First-principles data

Pd₃SrSi (C2/m), platinum-on-palladium substitution (Pt_Pd) (12-fold site), substituted fraction x = 1/18 by DFT-r2SCAN → substitution energy -0.35 eV
SnHfS₄ (Imma), indium-on-hafnium substitution (In_Hf), substituted fraction x = 1/4 by DFT-PBEsol → substitution energy 3.99 eV
Ag₁₀LaSr (Pmmm), gold-on-silver substitution (Au_Ag) (site 2 of 5), substituted fraction x = 1/20 by PET-OMAD-S (machine-learned potential) → substitution energy -0.41 eV
Pt₂TiSe₃Te₃ (P3m1), iodine-on-tellurium substitution (I_Te) (site 1 of 3), substituted fraction x = 1/12 by BEEF-vdW (remark: doubtful: it includes the strain energy of another functional's geometry) → substitution energy 0.37 eV
Pt₂PuSi₂ (Cmme), gallium-on-silicon substitution (Ga_Si) (4-fold site), substituted fraction x = 1/12 by DFT-PBEsol (remark: not the ground state) → substitution energy 0.40 eV
AlIn₄AsSb₄ (P1), lead-on-indium substitution (Pb_In) (site 4 of 4), substituted fraction x = 1/12 by optB88-vdW (remark: doubtful: it includes the strain energy of another functional's geometry) → substitution energy 0.67 eV
CdMgSSe (Pm), arsenic-on-sulfur substitution (As_S) (next to 3 Cd and 1 Mg), substituted fraction x = 1/8 by DFT (LDA) (remark: doubtful: it includes the strain energy of another functional's geometry) → substitution energy 2.69 eV
Cu3Au-type Ni₃Mn, rhenium-on-nickel substitution (Re_Ni), substituted fraction x = 1/24 by DFT-r2SCAN (remark: doubtful: it includes the strain energy of another functional's geometry) → substitution energy 1.07 eV
MgCdTe2 (Cm), Sb substituting for Cd (site 1 of 2), 1 in 12 by DFT-HSE06 → substitution energy 2.58 eV
ZnAu₂Pd₉ (P4/mmm), platinum-on-palladium substitution (Pt_Pd) (site 2 of 4), substituted fraction x = 1/36 by DFT-r2SCAN → substitution energy 0.11 eV
CsCl-type AlIr, gold-on-iridium substitution (Au_Ir), substituted fraction x = 1/16 by DFT (LDA) (remark: doubtful: it includes the strain energy of another functional's geometry) → substitution energy 2.08 eV
GaBaGe (P6₃/mmc), strontium-on-barium substitution (Sr_Ba) (site 2 of 2), substituted fraction x = 1/12 by DFT-PBEsol → substitution energy 0.07 eV